Calculations on a R-3c Zr3O(0001) contact on R-3m Ba3V2O8(0001) with r²SCAN+rVV10 with HSE06 band edges (remark: this method failed a lab check: a barrier's change between two metals on one substrate) yield an electron injection barrier of 0.44 eV and a hole injection barrier of 4.91 eV.
With r²SCAN+rVV10 with HSE06 band edges, we obtain for a Pnma TiSi(001) contact on Ia-3 Mg3P2(110) (remark: this method failed a lab check: a barrier's change between two metals on one substrate) an electron injection barrier of 0.45 eV and a hole injection barrier of 1.78 eV.
Calculations on the Ni2Si/Si(100) contact, with Bi segregation with r²SCAN with HSE06 band edges (remark: this method failed its lab check) yield an electron injection barrier of 0.48 eV and a hole injection barrier of 0.64 eV.
Calculations on the Ru2Si/Si(100) contact, with Ca segregation with r²SCAN with HSE06 band edges (remark: this method failed its lab check) yield an electron injection barrier of 0.29 eV and a hole injection barrier of 0.83 eV.
Calculations on Co(0001) on MgO(001) (rock salt type) with r²SCAN+rVV10 with HSE06 band edges yield an electron injection barrier of 3.46 eV.
With r²SCAN+rVV10 with HSE06 band edges, we obtain for a Cmcm Pd3S(001) contact on Ima2 Ca2Ga2O5(010) (remark: this method failed a lab check: a barrier's change between two metals on one substrate) an electron injection barrier of 1.65 eV and a hole injection barrier of 2.35 eV.
Calculations on the ZrIr2/SiGe(100) contact with r²SCAN with HSE06 band edges (remark: this method failed its lab check) yield an electron injection barrier of 0.50 eV and a hole injection barrier of 0.54 eV.
With r²SCAN with HSE06 band edges, we obtain for La3Sn7 on Si(111) (remark: this method failed its lab check) an electron injection barrier of 0.55 eV and a hole injection barrier of 0.57 eV.